First-principles data

harmonic transition-state theory on optB88-vdW//rev-vdW-DF2 predicts that the reaction CH3CH(CH3)OH* → CH3CH(CH3)O* + H* on Ru(0001) precovered with 0.6 p-cymene per nm² (1.59 nm² cell, cymene: p-cymene) (remark: the same calculation in rev-vdW-DF2 missed its lab check on clean surfaces' barriers; may be too fast, as any rise to the separated fragments isn't counted) has a log10(kf/s⁻¹) at 200 °C of 7.7, a log10(kf/s⁻¹) at 300 °C of 8.6 and a log10(kf/s⁻¹) at 400 °C of 9.3.
harmonic transition-state theory on RPBE//rev-vdW-DF2 predicts that SiHCl3* → SiHCl2* + Cl* over Si-terminated NiSi2(111) in the presence of 5.2 CH2CHCH2 per nm² (supercell area of 1.15 nm²) (remark: the surface itself rearranges; the layer has a lower arrangement that the search missed; the search may have missed a lower arrangement of the layer; the barrier may be too low, as DFT didn't follow the whole path; the reactant is unbound in this method, so this means little) has a log10(kf/s⁻¹) at 200 °C of -18.8, a log10(kf/s⁻¹) at 300 °C of -13.3 and a log10(kf/s⁻¹) at 400 °C of -9.4.